Simulation summary

CuF6Nb in P-31c by r2SCAN meta-GGA => flatness of the equilibrium shape 1, elongation of the equilibrium shape 1.16, sphericity of the equilibrium shape 0.93, formation energy of a 5 nm particle -2.799 eV per atom
GaS2Y in R-3m by r2SCAN meta-GGA => flatness of the equilibrium shape 5.42, elongation of the equilibrium shape 1, formation energy of a 5 nm particle -1.467 eV per atom